Computed values

| compound | case | method | remark | ionization energy without geometry relaxation [eV] | IP_ad [eV] | adiabatic electron affinity (rearranged anion) [eV] | anion vertical detachment energy (after anion rearrangement) [eV] |
|---|---|---|---|---|---|---|---|
| gaseous RhCp(vtms) | name: (cyclopentadienyl)(vinyltrimethylsilane)rhodium | ωB97M-V//ωB97X-D3(BJ) | not checked against measurements | 6.59 | 6.27 | 1.05 | 1.74 |